Computed values

α-cristobalite SiO₂(101) surface with 4.9 single silanol groups per nm², band of the bend of OH bonded to Si (the higher in wavenumber of 2 such; one mode per cell) at the reacting site after the step Al-O-H* + Hf(NMe2)4 → Al-O-Hf(NMe2)3* + HNMe2 (earlier: AlMe3 monomer binds at O-H and loses Me as CH4, then H2O replaces the grafted group's Me with OH, releasing CH4 (twice)), 1.6 nm² surface cell / r2SCAN+rVV10 (remark: such values missed their lab check in r2SCAN+rVV10; the product may have lower forms) / ν̃_harm 1379 cm^-1 / harmonic frequency of the deuterated isotopologue (D replacing H) 997 cm^-1